Simulation summary

Within r²SCAN, the (100) surface of Mg2V3O8 (C2/m) (9.8 Å film) is found to have a magnetic moment of 0.23 μ_B/atom. calcium peroxide(010) (C2/c, No. 15) (t_film = 3.5 Å) was studied in HSE06, where its E_surf equals 0.96 J m⁻². Within r²SCAN+D3(BJ), a nanosheet of vanadium cadmium bromide (V2CdBr6) (C2/m, No. 12) (2-layer slab) (remark: not the ground state) is found to have an ionization potential (IP) of 5.34 eV. Within PBEsol, Ge1 O6 Pd2 (C2/m, No. 12) is found to have a directionally averaged hole effective mass (harmonic mean) of 2.379 m_0.